Calculations on Cu segregated to the coincidence interface between W(001) and TiN(001) (substituting on the most open W site, one solute atom per 0.80 nm², matched at 8:9 surface cells, rotated by 45°, TiN strained by -0.2% and -0.2%) with r2SCAN (remark: not checked against measurements; an idealized interface, with no sites tried inside the TiN) yield an E_seg relative to a substitutional site in bulk W (negative if bound) of -0.23 eV.
With r2SCAN, we obtain for Ru at the bcc W Σ5 (210)[001] symmetric tilt GB (substituting for W on the boundary plane, one solute atom per 0.90 nm²) (remark: this method missed its lab check) an E_seg relative to a substitutional site in bulk W (negative if bound) of -1.31 eV.